Computed values

C8H7BrS2 [P-1]; HSE06+D3; electron effective mass 2.80 m_e
SnO2 [P21/c]; DFT (PBEsol) (remark: doubtful); hole mass (harmonic mean over directions) 3.345 m_e
Nb2MoSe4Te2 [P3m1]; r2SCAN+rVV10; formation energy -0.75 eV/atom
In2Ga3AsSb4 [R3m]; PET-OMat-S (machine-learned potential); shear modulus (Hill average) 23.39 GPa; Young's modulus (Hill average) 59.10 GPa; elastic constant C11 76.60 GPa; elastic constant C12 26.71 GPa; elastic constant C13 20.54 GPa; elastic constant C33 86.05 GPa